Calculated properties

Calculations on amorphous Ge₃₄Se₃₉Te₂₇ with r²SCAN with HSE06's shift (remark: a learned potential made the glass) yield a refractive index at 1550 nm of 3.142.

Calculations on amorphous 50.4Al₂O₃-49.6HfO₂ (mol%) with r²SCAN with HSE06's shift (remark: a learned potential made the glass) yield a computed Tauc gap of 5.89 eV and a refractive index at 633 nm of 1.842.

With r²SCAN+rVV10, we obtain for amorphous 44.7SiO₂-19.9Al₂O₃-31.1TiO₂-4.3P₂O₅ (mol%) (remark: a learned potential made the glass) a density of 2.849 g/cm³, a Young's modulus of 86.2 GPa, a mean coordination of the cations of 4.38, a mean bond length of 1.745 Å and a formation energy of -3.05 eV/atom.

Calculations on amorphous 39TiO₂-31HfO₂-30SiO₂ (mol%) with r²SCAN with HSE06's shift (remark: a learned potential made the glass) yield a computed Tauc gap of 4.36 eV and a refractive index at 633 nm of 1.994.